{"compound": "single copper adatom on copper (111) with ruthenium on a quarter of the top-layer lattice sites", "method": "transition-state theory on r2SCAN+rVV10 with PBEsol's prefactor", "remark": "not checked against measurements; the slab's magnetism may be an artefact; the added element's arrangement is assumed", "hopping rate per path in the easiest direction at 25 °C [s⁻¹]": 9.7e+10}
{"compound": "single Cu adatom on Ru(0001) with Al in a quarter of its top layer", "method": "transition-state theory on PBEsol", "remark": "not checked against measurements; the added element's arrangement is assumed", "hopping rate per path in the easiest direction at 25 °C [s⁻¹]": 5.8e+06, "hopping rate per path in the easiest direction at 100 °C [s⁻¹]": 7.4e+07, "hopping rate per path in the easiest direction at 250 °C [s⁻¹]": 1.3e+09, "hopping rate per path in the easiest direction at 400 °C [s⁻¹]": 6.7e+09}
{"compound": "single Ru adatom on W(110) with Pb in a quarter of its top layer", "method": "transition-state theory on RPBE with r2SCAN+rVV10's prefactor", "remark": "not checked against measurements; the adatom is metastable, as it's lower once it enters or rearranges the surface; the added element's arrangement is assumed", "hopping rate per path in the easiest direction at 25 °C [s⁻¹]": 1.9e-12, "hopping rate per path in the easiest direction at 100 °C [s⁻¹]": 1.2e-07, "hopping rate per path in the easiest direction at 250 °C [s⁻¹]": 0.036, "hopping rate per path in the easiest direction at 400 °C [s⁻¹]": 39}
{"compound": "single ruthenium adatom on one pseudomorphic layer of Ru on Ta(110)", "method": "transition-state theory on RPBE", "remark": "not checked against measurements; the adatom is partly embedded, or the surface buckles under it; the clean slab's structure differs between functionals; the added element's arrangement is assumed; the prefactor is assumed, and may be tenfold off", "hopping rate per path in the easiest direction at 25 °C [s⁻¹]": 200000, "hopping rate per path in the easiest direction at 100 °C [s⁻¹]": 8.1e+06, "hopping rate per path in the easiest direction at 250 °C [s⁻¹]": 5.9e+08, "hopping rate per path in the easiest direction at 400 °C [s⁻¹]": 6.8e+09}
{"compound": "one Cu atom adsorbed on two Pd monolayers grown pseudomorphically on Mo(110)", "method": "transition-state theory on r2SCAN+rVV10", "remark": "not checked against measurements; the adatom is partly embedded, or the surface buckles under it; probably depends on the cell's size; the added element's arrangement is assumed", "hopping rate per path in the easiest direction at 25 °C [s⁻¹]": 21000, "hopping rate per path in the easiest direction at 100 °C [s⁻¹]": 950000, "hopping rate per path in the easiest direction at 250 °C [s⁻¹]": 7.3e+07, "hopping rate per path in the easiest direction at 400 °C [s⁻¹]": 8.2e+08}
{"compound": "a single Co adatom on Co(0001) with Ru in a quarter of its top layer", "method": "transition-state theory on r2SCAN+rVV10 with RPBE's prefactor", "remark": "not checked against measurements; the added element's arrangement is assumed", "hopping rate per path in the easiest direction at 25 °C [s⁻¹]": 2.4e+06, "hopping rate per path in the easiest direction at 100 °C [s⁻¹]": 3.9e+07, "hopping rate per path in the easiest direction at 250 °C [s⁻¹]": 9.6e+08, "hopping rate per path in the easiest direction at 400 °C [s⁻¹]": 5.7e+09}
{"compound": "a single Ru adatom on Rh(111)", "method": "transition-state theory on RPBE with PBEsol's prefactor", "remark": "the same calculation in r2SCAN+rVV10 missed its lab check on barriers; functionals disagree on its spin", "hopping rate per path in the easiest direction at 25 °C [s⁻¹]": 2.6e+09, "hopping rate per path in the easiest direction at 100 °C [s⁻¹]": 1e+10, "hopping rate per path in the easiest direction at 250 °C [s⁻¹]": 5.1e+10, "hopping rate per path in the easiest direction at 400 °C [s⁻¹]": 1.2e+11}
{"compound": "single Ag adatom on TiN(111) with 1 ML of O occupying the sites of the next N layer", "method": "transition-state theory on rev-vdW-DF2 with r2SCAN+rVV10's prefactor", "remark": "the same calculation in r2SCAN+rVV10 missed its lab check on barriers; an idealized termination; only a scale, as the barrier is under 3 kT", "hopping rate per path in the easiest direction at 25 °C [s⁻¹]": 1.5e+11, "hopping rate per path in the easiest direction at 100 °C [s⁻¹]": 2.3e+11, "hopping rate per path in the easiest direction at 250 °C [s⁻¹]": 3.6e+11, "hopping rate per path in the easiest direction at 400 °C [s⁻¹]": 4.6e+11}